When the reaction O-H* + AlMe3 → O-AlMe2* + CH4 (AlMe3 = trimethylaluminium) at a full inhibitor layer of (dimethylamino)trimethylsilane (bound by SiMe3(NMe2) + H* → SiC3H9* + C2H7N; 2.8 per nm²) on amorphous SiO2 with 4.1 OH per nm² (1.45 nm² cell, gas at 10 Pa) is calculated with transition-state theory on HSE06-D3(BJ)//r2SCAN+rVV10 (remark: not checked against measurements; one patch of a glass that a learned potential made; the slab has a lower form; with estimated vibrations), the log10 of net reaction events per site per second at 150 °C, disregarding competing reactions is -10.7, the log10 of net reaction events per site per second at 250 °C, disregarding competing reactions is -9.3 and the log10 of net reaction events per site per second at 350 °C, disregarding competing reactions is -8.3.
We ran transition-state theory on ωB97M-V//r2SCAN+rVV10 on the reaction N-H* + HfCp(OMe)3 → N-Hf(C5H5)(OMe)2* + MeOH (HfCp(OMe)3 = (cyclopentadienyl)trimethoxohafnium) at a full inhibitor layer of acetylacetone (enol) (bound by Hacac + NH2* → C5H7O2* + NH3; 3.4 per nm²), less one molecule per cell, on a-Si3N4 with 4.3 NH2/nm² and 4.3 NH/nm² (at a gas pressure of 10 Pa, in a 1.16 nm² simulation cell) (remark: not checked against measurements; its edge-sharing tetrahedra may be unusually reactive; one patch of a glass that a learned potential made; the slab has a lower form; with estimated vibrations) and found that its log10 of net reaction events per site per second at 150 °C, disregarding competing reactions is -15.7, its log10 of net reaction events per site per second at 250 °C, disregarding competing reactions is -13.9 and its log10 of net reaction events per site per second at 350 °C, disregarding competing reactions is -12.6.
We ran transition-state theory on optB88-vdW//r2SCAN+rVV10 on the reaction [C2F3O2]* + HfCp(NMe2)3 → NMe2* + [C2F3O2]Hf(C5H5)(NMe2)2* (HfCp(NMe2)3 = (cyclopentadienyl)tris(dimethylamido)hafnium) at a full inhibitor layer of CF3COOH (bound by CF3COOH + OH* → C2O2F3* + H2O; 4.2 per nm²) on a-HfO2 (6.7 OH/nm²) (at a gas pressure of 10 Pa, in a 1.19 nm² simulation cell) (remark: not checked against measurements; an unconfirmed saddle; one patch of a glass that a learned potential made; the product can fall back, so it assumes a further step that takes 1 s; with estimated vibrations) and found that its log10 of net reaction events per site per second at 150 °C, disregarding competing reactions is -11.6, its log10 of net reaction events per site per second at 250 °C, disregarding competing reactions is -12.8 and its log10 of net reaction events per site per second at 350 °C, disregarding competing reactions is -13.6.